Calculated properties

Within transition-state theory on optB88-vdW//r2SCAN+rVV10, the reaction [C4H7O]* + Mo(cht)(CO)3 → [C4H7O]Mo(cht)(CO)2* + CO (Mo(cht)(CO)3 = tricarbonyl(cycloheptatriene)molybdenum) at a full inhibitor layer of butanal (bound by butanal → C4H7O* + ½ H2; 4.0 per nm²) on clean tungsten (110) surface (1.48 nm² cell, gas at 10 Pa) (remark: not checked against measurements; a spectator ligand has slipped on or left its metal; an unconfirmed saddle; the separated products may be too high; the top may be a constrained point on the way into the layer; with estimated vibrations) is found to have a log10 of the net rate per site in s⁻¹ at 150 °C, for this reaction in the absence of competing ones of -24.4, a log10 of the net rate per site in s⁻¹ at 250 °C, for this reaction in the absence of competing ones of -20.7 and a log10 of the net rate per site in s⁻¹ at 350 °C, for this reaction in the absence of competing ones of -18.1.
Within transition-state theory on rev-vdW-DF2//r2SCAN+rVV10, the reaction [C8H17S]* + HfCp(NMe2)3 → NMe2* + [C8H17S]Hf(C5H5)(NMe2)2 (HfCp(NMe2)3 = (cyclopentadienyl)tris(dimethylamido)hafnium) at a full inhibitor layer of 1-octanethiol (bound by OctSH + OH* → C8H17S* + H2O; 4.2 per nm²) on amorphous HfO2 surface with an OH density of 6.7 nm⁻² (1.19 nm² cell, gas at 10 Pa) (remark: not checked against measurements; from a constrained structure, not a true saddle; one patch of a glass that a learned potential made; the final products' energy is unknown; with estimated vibrations) is found to have a log10 of the net rate per site in s⁻¹ at 150 °C, for this reaction in the absence of competing ones of -54.9, a log10 of the net rate per site in s⁻¹ at 250 °C, for this reaction in the absence of competing ones of -45.7 and a log10 of the net rate per site in s⁻¹ at 350 °C, for this reaction in the absence of competing ones of -39.5.
The reaction O-[C3H9Si]* + TiBr4 → O-TiBr3* + [C3H9Si]Br at a full inhibitor layer of (dimethylamino)trimethylsilane (bound by SiMe3(NMe2) + H* → SiC3H9* + C2H7N; 2.8 per nm²) on amorphous SiO2 surface with an OH density of 4.1 nm⁻² (1.45 nm² cell, gas at 10 Pa) was studied in transition-state theory on optB88-vdW//r2SCAN+rVV10 (remark: not checked against measurements; one patch of a glass that a learned potential made; the slab has a lower form; with estimated vibrations), where its log10 of the net rate per site in s⁻¹ at 250 °C, for this reaction in the absence of competing ones equals -14.1, its log10 of the net rate per site in s⁻¹ at 400 °C, for this reaction in the absence of competing ones equals -11.2 and its log10 of the net rate per site in s⁻¹ at 550 °C, for this reaction in the absence of competing ones equals -9.3.
Within transition-state theory on rev-vdW-DF2//r2SCAN+rVV10, the reaction Mo(cht)(CO)3 → Mo(cht)(CO)2* + CO* (and then CO leaves to the gas; Mo(cht)(CO)3 = tricarbonyl(cycloheptatriene)molybdenum) at a full inhibitor layer of bis(dimethylamino)dimethylsilane (bound by SiMe2(NMe2)2 → SiC4H12N* + C2H6N*; 1.1 per nm²), less one molecule per cell, on clean (100) surface of TiN (1.78 nm² cell, gas at 10 Pa) (remark: not checked against measurements; a spectator ligand has slipped on or left its metal; with estimated vibrations) is found to have a log10 of the net rate per site in s⁻¹ at 150 °C, for this reaction in the absence of competing ones of 4.2, a log10 of the net rate per site in s⁻¹ at 250 °C, for this reaction in the absence of competing ones of 4.1 and a log10 of the net rate per site in s⁻¹ at 350 °C, for this reaction in the absence of competing ones of 4.1.
Within transition-state theory on rev-vdW-DF2//r2SCAN+rVV10, the reaction [C8H17O3P]H* + Hf(NMe2)4 → [C8H17O3P]Hf(NMe2)3* + HNMe2 (Hf(NMe2)4 = tetrakis(dimethylamido)hafnium) at a full inhibitor layer of octylphosphonic acid (bound by OctPO3H2 → PC8H18O3* + ½ H2; 5.4 per nm²) on bare Cu(111) (1.48 nm² cell, gas at 10 Pa) (remark: not checked against measurements; from a constrained structure, not a true saddle; the final products' energy is unknown; with estimated vibrations) is found to have a log10 of the net rate per site in s⁻¹ at 150 °C, for this reaction in the absence of competing ones of -116.9, a log10 of the net rate per site in s⁻¹ at 250 °C, for this reaction in the absence of competing ones of -95.6 and a log10 of the net rate per site in s⁻¹ at 350 °C, for this reaction in the absence of competing ones of -81.1.
The reaction Hf(NMe2)4 → Hf(NMe2)3* + NMe2* (Hf(NMe2)4 = tetrakis(dimethylamido)hafnium) at a full inhibitor layer of p-toluidine (bound by toluidine → C7H8N* + ½ H2; 1.9 per nm²) on bare Ru(0001) (1.57 nm² cell, gas at 10 Pa) was studied in transition-state theory on r2SCAN+rVV10 (remark: not checked against measurements; from a constrained structure, not a true saddle; the inhibitors move aside, over an unknown barrier; the product can fall back, so it assumes a further step that takes 1 s; with estimated vibrations), where its log10 of the net rate per site in s⁻¹ at 150 °C, for this reaction in the absence of competing ones equals -20.7, its log10 of the net rate per site in s⁻¹ at 250 °C, for this reaction in the absence of competing ones equals -20.6 and its log10 of the net rate per site in s⁻¹ at 350 °C, for this reaction in the absence of competing ones equals -20.4.